First-principles data

Q: What does r2SCAN+D3(BJ) give for bismuth disulfide in C2/m, monoclinic?
A: The volume per atom is 24 A^3/atom.

Q: What does PBEsol give for a neutral native gallium interstitial (Ga_i) in Ga6Rh4Sr in P-6m2, hexagonal (cell size N_atoms = 33)?
A: The electronic DOS in a window of about ±0.4 eV centered on the Fermi energy is 0.429 states/eV per atom.

Task: estimate the PBEsol result for a thin (100)-oriented layer of Ir2TbGe2 (about 8 Å thick, with platinum in place of the outermost iridium).
Answer: mean nearest-neighbor separation 2.548 Å, vertical height h between the lowest and highest atoms 6.717 Å and nearest-neighbour distance from a substitution site to the rest of the slab 2.510 Å

Task: estimate the HSE06 result for a neutral vacancy on the selenium sublattice (VSe) (site 2 of 2) in scandium monoselenide in P63/mmc, hexagonal (cell size N_atoms = 32).
Answer: electronic DOS in a window of about ±0.4 eV centered on the Fermi energy 0.381 states/eV per atom